When ordered BeSiP1.5Sb0.5 (C2) is calculated with MACE-MPA-0 (machine-learned potential), the bulk modulus is 82 GPa.
When LaAgZnGa2 (I-4m2) is calculated with MACE-MPA-0 (machine-learned potential), the energy of formation is -0.5 eV per atom.
When WAu5 (P2/m) is calculated with HISS (remark: doubtful: the cells may be in different spin or electronic states, so their differences needn't come from the stated change), the density of states within about 0.4 eV of the Fermi level is 0.444 states/eV per atom.
We ran HSE06 on Co4Ni (Immm) (under biaxial strain of +2.4% in the (100) plane) and found that its volume is 12 Å³ per atom.